Calculated properties

DFT-r2SCAN predicts that ZnIrNiTi (I-4m2, no. 119) has a bulk modulus K of 210 GPa.
DFT-r2SCAN predicts that Ag3NaO2 (Ibam, no. 72) has a bulk modulus K of 70 GPa.
DFT-r2SCAN predicts that ScNiZn (P-62m) has a bulk modulus K of 113 GPa.
DFT-r2SCAN gives CaMg6Zn2 (P4/mmm) a bulk modulus K of 41 GPa.